| Crystal | Symmetry | Case | Method | Remark | Fermi contact term of the ¹⁸¹Ta hyperfine coupling [MHz] |
|---|---|---|---|---|---|
| ordered Hf0.5Zr0.5O2 | Pc | complex of a Si dopant on a Hf site and a Ta dopant on a Hf site, polar orthorhombic phase, Hf and Zr in alternate (001) planes, charge 0, spin 1/2, about C1 symmetry, nucleus: Ta with 7 O at 1.95 to 2.39 Å, part of the defect and with the most spin | hybrid DFT (HSE06) | transition-metal guests' couplings missed their lab check; this charge is never the stable one; much of the isotropic part may be the PAW potential's error; the PAW potential made test molecules' isotropic parts too large; the orbital term is left out, and may be large; the isotropic part lacks core polarization; in a test radical the isotropic part was over 25% off the all-electron value | -472 |
| HfO2 | Pca21 | Ta on Hf's site, charge 0, spin 1/2, about C1 symmetry, nucleus: Ta with 7 O at 2.02 to 2.25 Å, part of the defect and with the most spin | hybrid DFT (HSE06) | transition-metal guests' couplings missed their lab check; much of the isotropic part may be the PAW potential's error; the PAW potential made test molecules' isotropic parts too large; the electron may be partly the host's own; the orbital term is left out, and may be large; the isotropic part lacks core polarization; in a test radical the isotropic part was over 25% off the all-electron value | -477 |